Calculated properties

With r2SCAN, we obtain for Zr$_{5}$Ru$_{6}$Sn intermetallic (Immm) an interband ε2 (0.5 eV) of 28, an interband ε2 (0.75 eV) of 29, an interband ε2 (1 eV) of 33, an interband ε2 (1.25 eV) of 31, an interband ε2 (1.5 eV) of 30 and an interband ε2 (2 eV) of 23.
Calculations on calcium platinum phosphide (CaPt$_{3}$P) (I4mm) with r2SCAN yield an interband ε2 (0.5 eV) of 48, an interband ε2 (0.75 eV) of 31, an interband ε2 (1 eV) of 21, an interband ε2 (1.25 eV) of 23, an interband ε2 (1.5 eV) of 26 and an interband ε2 (2 eV) of 20.
With r2SCAN, we obtain for Ca2Rh5GaP2 (P4/mbm) an interband ε2 (3 eV) of 9.8 and an interband ε2 (5 eV) of 7.3.
Calculations on Ca4Ni3In16 (P4/mmm) with r2SCAN yield an interband ε2 (0.5 eV) of 84, an interband ε2 (0.75 eV) of 72, an interband ε2 (1 eV) of 63, an interband ε2 (1.25 eV) of 45, an interband ε2 (1.5 eV) of 47 and an interband ε2 (2 eV) of 26.
Calculations on MgHfAu$_{6}$ intermetallic (C2/m) with r2SCAN yield an interband ε2 (0.5 eV) of 51, an interband ε2 (0.75 eV) of 47, an interband ε2 (1 eV) of 44, an interband ε2 (1.25 eV) of 39, an interband ε2 (1.5 eV) of 35 and an interband ε2 (2 eV) of 20.
Calculations on Ca2HfRh5Si2 (P4/mbm) with r2SCAN yield an interband ε2 (3 eV) of 9.7 and an interband ε2 (5 eV) of 10.
Calculations on Bi1 Ge2 Sr2 (Cmmm) with r2SCAN+rVV10 yield an interband ε2 (3 eV) of 13 and an interband ε2 (5 eV) of 6.9.
Calculations on Ca2In2Ga (C2/m) with r2SCAN yield an interband ε2 (0.5 eV) of 23, an interband ε2 (0.75 eV) of 20, an interband ε2 (1 eV) of 21, an interband ε2 (1.25 eV) of 24, an interband ε2 (1.5 eV) of 29 and an interband ε2 (2 eV) of 26.